First-principles data

* Ge4Se3S in P-1, H on S's site, an ordered alloy: DD-RSH-CAM distance from the H atom to its nearest neighbour, Ge (charge +1) 1.80 Å, displacement of the H atom from the lattice site (charge +1) 0.94 Å, distance from the H atom to its nearest neighbour, Ge (charge -1) 1.60 Å, displacement of the H atom from the lattice site (charge -1) 1.05 Å